Simulation summary

## rutile GeO2 [P42/mnm], N on O's site, charge +2, spin 1/2, about C1 symmetry, nucleus: Ge with 6 O at 1.81 to 1.98 Å, 2.72 Å from the atom with the most spin
r²SCAN on HSE06 geometries results
remark: this charge is never the stable one
germanium-73 quadrupole coupling constant (QCC): 13.0 MHz
net spin within the atom's Voronoi cell: 0.011 electrons